DFT results

Y₂AgGe (Amm2)
functional: r²SCAN
V_zz(Ag): -4.97 ×10²¹ V/m²
electric field gradient asymmetry η at the silver nucleus: 0.69
V_zz(Ge): -4.03 ×10²¹ V/m²
electric field gradient asymmetry η at the germanium nucleus: 0.07
absolute value of eQV_zz/h at the germanium nucleus: 19.1 MHz
highest zero-field quadrupole resonance frequency of the Ge nuclei: 3.19 MHz

Ba3SrNb2O9 (P-3m1)
functional: r²SCAN
DOS effective mass m_d* of the conduction band: 2.5 m₀
effective density of states in the conduction band at 300 K: 9.9e+19 per cm³
gap to the next-higher conduction band: 0.03 eV
valence-band hole effective mass: 3.4 m₀
hole DOS mass m_dh: 4.5 m₀
effective valence band density of states (300 K): 2.4e+20 per cm³

ScCo₂Ge₄ (Pnma)
functional: r²SCAN
computed electronic band gap: 0.0 eV

Cs₂AuPS₄ (Pbcm)
functional: r2SCAN+rVV10
average Bader volume of Cs: 37.6 Å3
average Bader volume of Au: 31.4 Å3
average Bader volume of P: 10.2 Å3
average Bader volume of S: 31.2 Å3

TiMn (Pm3̄m)
functional: r²SCAN
on-site magnetic moment m_Ti: -0.80 μB

Zr₃Ti (Pmmn)
functional: r²SCAN
formation energy from the elements: 0.0 eV/atom

La₂Cu₂Ag₃ (C2/m)
functional: r²SCAN
reflectance at a wavelength of 450 nm: 49 %
reflectance at a wavelength of 550 nm: 57 %
reflectance at a wavelength of 633 nm: 58 %
reflectance at a wavelength of 650 nm: 59 %

MgZnGa₂ (Cmcm)
functional: r²SCAN
D(E_F): 0.27 per eV per atom

Ti3NiIr2InAl2 (Amm2)
functional: r²SCAN
Drude plasma frequency: 1.39 eV
RMS Fermi velocity: 2.48 ×10⁵ m/s
ρλ: 65.5 ×10⁻¹⁶ Ω m²
minimum plasma frequency: 0.80 eV
largest principal plasma frequency: 2.08 eV
product of bulk resistivity and mean free path (ρ_0λ) along the optimal axis: 31.2 ×10⁻¹⁶ Ω m²

Hf₆PdTe₂ (P6̄2m)
functional: r²SCAN
absorption cross section per unit volume of a small sphere in water from 400 to 700 nm: 14 μm²/μm³
absorption cross section per unit volume of a small sphere in water from 700 to 1350 nm: 4.1 μm²/μm³

Pd2IrSe6 (C2/m)
functional: r2SCAN+rVV10
absorption cross section per unit volume of a small sphere in water from 400 to 700 nm: 17 μm²/μm³
absorption cross section per unit volume of a small sphere in water from 700 to 1350 nm: 4.4 μm²/μm³

NbV₄W₃ (Pmmm)
functional: r²SCAN
worst-axis resistivity scaling figure of merit ρ_0 × λ: 7.88 ×10⁻¹⁶ Ω m²

KAgAl₂Br₈ (P3̄)
functional: HSE
computed minimum direct energy gap: 4.53 eV
bandgap calculated with spin–orbit coupling (SOC): 4.41 eV

MnH2Cl4 (C2/m)
functional: HSE
computed minimum direct energy gap: 4.66 eV

Y4AlGe3 (Pmm2)
functional: r²SCAN
V_zz(Al): 1.68 ×10²¹ V/m²
electric field gradient asymmetry η at the aluminum nucleus: 0.89
absolute value of eQV_zz/h at the aluminum nucleus: 5.97 MHz
highest zero-field quadrupole resonance frequency of the Al nuclei: 1.61 MHz

ScH₂Cl₃ (P6₃/mmc)
functional: r2SCAN+rVV10
nearest-neighbour spacing d(H–H): 0.74 angstrom
shortest Sc–Cl bond length: 2.49 angstrom

Mn₅Ni₈Sn₃ (R3̄m)
functional: r²SCAN
average Bader charge of Mn: 0.64 e
average Bader charge of Ni: -0.48 e
average Bader charge of Sn: 0.22 e

C₉H₁₀Br₃NO (P1̄)
functional: r2SCAN+rVV10
band gap pressure coefficient: -1.8 meV/GPa
computed hydrostatic deformation potential of the gap (dE_g/dlnV): 0.02 eV
computed direct-gap volume deformation potential a_V: -0.17 eV
bulk modulus under hydrostatic loading: 13.5 GPa

BaMg₂InSi (I4mm)
functional: r²SCAN
volume: 27 Å³/atom

Ni₅PtSn₂ (I4/mmm)
functional: r²SCAN
absorption cross section per unit volume of a small sphere in water from 400 to 700 nm: 18 μm²/μm³
absorption cross section per unit volume of a small sphere in water from 700 to 1350 nm: 2.8 μm²/μm³

NiCuZnAl (P4mm)
functional: r²SCAN
absorption cross section per unit volume of a small sphere in water from 400 to 700 nm: 23 μm²/μm³
absorption cross section per unit volume of a small sphere in water from 700 to 1350 nm: 3.7 μm²/μm³

La₂PdGe₃ (Pmm2)
functional: r²SCAN
real permittivity ε′ at 633 nm: 4.5
ε_2 at 633 nm: 20

KSbSeS (P1̄)
functional: r2SCAN+rVV10
elastic modulus c45: 6.2 GPa
elastic modulus c46: -1.1 GPa
elastic modulus c56: -0.7 GPa

Sc₂Ru₂Ga (Immm)
functional: r²SCAN
reflection dip wavelength λ_dip: 400 nm
reflectance at the dip minimum: 50 %

Nb₄NiRh₄ (I4/mmm)
functional: r²SCAN
average Bader volume of Nb: 14.3 Å3
average Bader volume of Ni: 11.8 Å3
average Bader volume of Rh: 16.8 Å3

Mg2RuGa3 (P63/mmc)
functional: r²SCAN
on-site magnetic moment m_Ru: 0.29 μB

Zr₃MoRh₂ (P4/mmm)
functional: r²SCAN
ħω_p (intraband, unscreened): 4.28 eV
smallest principal value of unscreened ħω_p: 3.79 eV
lowest volume plasmon energy E_p: 11.43 eV
solar absorptance at zero transmittance: 40 %
fraction of daylight transmitted by a 10-nm-thick film: 20 %
hyperbolic bandwidth: 0.00 eV

SrCdBiF (P4/nmm)
functional: r2SCAN+rVV10
m_e* in the ab plane: 0.12 m₀
m_e* along c: 0.34 m₀

CsBa₂YBr₈ (P2/m)
functional: HSE
computed electronic band gap: 4.8 eV

YTi₂Co₃ (P4/mmm)
functional: r²SCAN
Y 4d PDOS at E_F (states/eV/Y atom): 0.33
Ti 3d PDOS at E_F (states/eV/Ti atom): 0.40
Co 3d PDOS at E_F (states/eV/Co atom): 0.14

BaCoNiAs₂ (I4̄m2)
functional: r²SCAN
V_zz(As): 1.34 ×10²¹ V/m²
electric field gradient asymmetry η at the arsenic nucleus: 0.35
absolute value of eQV_zz/h at the arsenic nucleus: 10.1 MHz
highest zero-field quadrupole resonance frequency of the As nuclei: 5.16 MHz

K₃GaH₆ (Cmc2₁)
functional: r²SCAN
m_h* along c: 1.0 m₀
hole mass along the b-axis: 7.9 m₀
effective hole mass parallel to a: 12 m₀